β-Si3N4(0001) with 6.0 Si-H and 6.0 NH per nm², band of the N-H stretch of NH bonded to two Si (9 modes per cell), supercell cross-section 1.5 nm² by PBEsol (remark: not checked against measurements) -> infrared intensity (per cell, field normal to the surface) 48 km/mol
α-cristobalite SiO2(101) with 4.9 NH2 per nm², band of the skeletal bend at N bonded to two C and Hf (mixed with the skeletal bend at Hf bonded to five N; the higher in wavenumber of 2 such; 2 modes per cell) at the reacting site after the step N-H* + Hf(NEtMe)4 → N-Hf(NEtMe)3* + HNEtMe, 1.6 nm² cell by PBEsol (remark: not checked against measurements; one of several forms of this termination; the product may have lower forms) -> infrared intensity (per cell, field normal to the surface) 15 km/mol
H-passivated Si(110) surface with one H bonded to each top-layer Si, band of the rock of CH3 bonded to Si (mixed with the antisymmetric Si-C stretch of CH3 bonded to Si; the 2nd highest in wavenumber of 3 such; 2 modes per cell) at the reacting site after the step Si-H* + SiMe3(NMe2) → Si-SiMe3* + HNMe2, supercell cross-section 1.3 nm² by PBEsol (remark: not checked against measurements; the product may have lower forms; rough, from few k-points) -> infrared intensity (per cell, summed over both in-plane directions) 17 km/mol
hydroxylated monoclinic HfO2(001), with 7.6 bridging OH per nm², band of the antisymmetric C-H stretch of CH3 bonded to Si (6 modes per cell) at the reacting site after the step O-H* + SiMe3(NMe2) → O-SiMe3* + HNMe2, 1.1 nm² cell by PBEsol (remark: not checked against measurements; the product may have lower forms; rough, from few k-points) -> infrared intensity (per cell, summed over both in-plane directions) 20 km/mol
hydrogen-terminated Si-face 4H-SiC(0001) surface (one H on each surface Si), band of the symmetric Si-C stretch of CH3 bonded to Si (one mode per cell) at the reacting site after the step Si-H* + SiMe3(NMe2) → Si-SiMe3* + HNMe2, supercell cross-section 1.0 nm² by PBEsol (remark: not checked against measurements; the product may have lower forms) -> infrared intensity (per cell, field normal to the surface) 1.9 km/mol
H-capped (001) face of germanium with 2×1 periodicity, band of the Ge-H stretch of GeH bonded to two Ge (one mode per cell) at the reacting site after the step H* + H* → H2(g) (with both atoms from the first of two neighbouring top atoms that aren't dimerised (GeH-H and GeH-H); each site atom also has an outer H), supercell cross-section 2.6 nm² by PBEsol (remark: not checked against measurements; the product may have lower forms) -> infrared intensity (per cell, field normal to the surface) 20 km/mol